r²SCAN predicts that MnGaP2O8 (#5) has a volume per atom of 13.5 Å³ per atom.
r²SCAN gives RbYIn2F6 (#146) (at a pressure of 1.5 GPa) (remark: without LO-TO splitting) an ω_max(Γ) of 454 cm^-1.